## InGaZnO4 in a low-density amorphous state at 5.24 g/cm³, O atom (bonded to 1 In and 2 Ga; 2.72 Å from the defect) at an O vacancy holding one H (charge +1; as H on metal; the missing O was bonded to 2 Ga and 1 Zn; nearest metals Ga at 1.7 Å, Zn at 1.8 Å, Ga at 2.8 Å, Zn at 3.4 Å and Ga at 3.7 Å)
r2SCAN results
remark: not checked against measurements; a learned potential made the glass; the structure isn't a minimum in HSE06; includes a lasting rearrangement of the glass; without the cell's charged background, about 0.2 eV higher per unit of positive charge; with the core hole its sign may differ
initial-state oxygen 1s core-electron binding energy minus its mean value in the film without defects: 0.44 eV
O 1s binding energy shift in the initial-state approximation, relative to the same atom without the defect: 0.41 eV

## methylated amorphous SiO2 with 2.8 × 10¹⁴ Si-CH3/cm² and 1.4 × 10¹⁴ OH/cm² (SiOCH model), inhibitor layer of ethanol (bound by EtOH → C2H5O* + H*, opening a bond of the surface), 1.45 nm² supercell
HSE06-D3(BJ)//r2SCAN+rVV10 results
remark: r2SCAN+rVV10 missed its lab check on layers' densities and losses; one patch of a glass that a learned potential made; sensitive to the site; the slab may have a lower form; this layer may not form
ΔE_rxn per added molecule, 0 → 0.7 nm⁻²: -1.29 eV
ΔE_rxn per added molecule, 0.7 → 1.4 nm⁻²: -1.00 eV
ΔE_rxn per added molecule, 1.4 → 2.1 nm⁻²: -0.47 eV
ΔE_rxn per added molecule, 2.1 → 2.8 nm⁻²: -0.58 eV
ΔE_rxn per added molecule, 2.8 → 3.4 nm⁻²: -0.65 eV
ΔE_rxn per added molecule, 3.4 → 4.1 nm⁻²: -0.37 eV